Calculated properties

Compound & Functional & Remark & Si-H distance in the transition state (breaking bond) [Å] & Magnitude of the transition state's imaginary frequency (rigid slab) [cm-1] & Net Bader charge on the adsorbate in the transition state [e] & Zero-point correction to the forward barrier [eV] \\
\hline
splitting of adsorbed SiH3N(CH3)2 into adsorbed SiH2N(CH3)2 and one hydrogen adatom on the silicon-terminated (210) face of TiSi (axis lengths b < c < a) & rev-vdW-DF2 & - & 2.01 & 501 & -0.68 & -0.08 \\
the reaction SiH3I* → SiH2I* + H* on Si-terminated NbSi2(10-12) & rev-vdW-DF2 & it probably has a faster way to split; the saddle is mainly another motion than the bond's breaking & 1.51 & 23 & 0.01 & -0.02 \\
SiH2Cl2* dissociation to SiHCl2* + H* on Si-terminated PtSi(011) (cell axes ordered b < a < c) & rev-vdW-DF2 & - & 1.62 & 189 & -0.22 & -0.07 \\
the reaction SiHCl3* → SiCl3* + H* on Si-terminated Mo3Si(110) & rev-vdW-DF2 & the saddle is mainly another motion than the bond's breaking & 1.53 & 41 & -0.10 & -0.01 \\
the reaction SiH4* → SiH3* + H* on Mo/Si-terminated tetragonal MoSi2(110) & rev-vdW-DF2 & - & 2.40 & 94 & -0.46 & -0.02 \\
*SiH3OH → *SiH2OH + *H on t-WSi2(112) (tetragonal phase, Si-terminated) & rev-vdW-DF2 & - & 1.56 & 230 & -0.32 & -0.05 \\
elementary step SiHCH3* + * → SiCH3* + H* on Cu(111) & rev-vdW-DF2 & - & 2.08 & 453 & 0.18 & -0.08 \\
surface step Si3H8(ads) → SiH3SiH2SiH2(ads) + H(ads) on CsCl-structured RuSi(110) with mixed Ru/Si termination & rev-vdW-DF2 & the surface itself rearranges; it probably has a faster way to split & 2.35 & 108 & 0.15 & -0.05 \\
the reaction cyclo[CH(SiH)CHCHCHCH]* → cyclo[CH(Si)CHCHCHCH]* + H* on Si-terminated IrSi(011) (axes b < a < c) & rev-vdW-DF2 & - & 2.23 & 310 & -0.31 & -0.05 \\
decomposition of SiH2N(CH3)2* to SiHN(CH3)2* and H* on the Sc/Si-terminated (010) surface of ScSi indexed with c < a < b & rev-vdW-DF2 & the program warned about an electronic state & 1.83 & 70 & -1.11 & -0.09 \\
loss of one H atom from adsorbed SiH2Br to the surface, forming SiHBr* and H*, on Si-terminated TiSi2 (C54) (111) & rev-vdW-DF2 & - & 2.34 & 90 & -0.75 & -0.05 \\
SiH4(ads) → SiH3(ads) + H(ads) on Ni-terminated δ-Ni2Si(100) (axes b < a < c) & rev-vdW-DF2 & - & 2.10 & 310 & 0.00 & -0.04 \\
*SiH3F → *SiH2F + *H on Mo5Si3(110) (Si-terminated) & rev-vdW-DF2 & the barrier may be too low, as DFT didn't follow the whole path; it probably has a faster way to split & 1.90 & 150 & -0.43 & -0.04 \\
SiH* dissociation to H* and Si* on the Ru(0001) surface & rev-vdW-DF2 & - & 2.09 & 284 & 0.37 & -0.06 \\
transfer of one H atom from SiH3N(C(CH3)(NCH(CH3)2))(CH(CH3)2)* to the Si-terminated CoSi2(111) surface, leaving SiH2N(C(CH3)(NCH(CH3)2))(CH(CH3)2)* & rev-vdW-DF2 & - & 1.66 & 237 & -0.44 & -0.07 \\
splitting of adsorbed SiHN(CH3)2 into adsorbed SiN(CH3)2 and one hydrogen adatom on the silicon-terminated (210) face of HfSi (axis lengths b < c < a) & rev-vdW-DF2 & - & 2.10 & 814 & -0.67 & -0.09 \\